Formula; System; Theory; Remark; Result
5-fold site of α-AlF₃(011̄2); ligand transfer F* + CCl4 → Cl* + CFCl3, which hands Cl to a top Al atom (originally bonded to 5 F), 1.92 nm² cell; r2SCAN+rVV10; -; zero-point correction to the adsorption energy before reaction 0.02 eV
product complex of the gas-phase protolysis Cu(dmap)2 + HCOOH → Cu(HCOO)(dmap) + Hdmap; "doublet; Hdmap: 1-dimethylamino-2-propanol, dmap: 1-dimethylamino-2-propoxide"; PBE0-D3(BJ)//ωB97X-D3(BJ); not checked against measurements; H − H(separated reactants) at 298 K -105.0 kJ mol⁻¹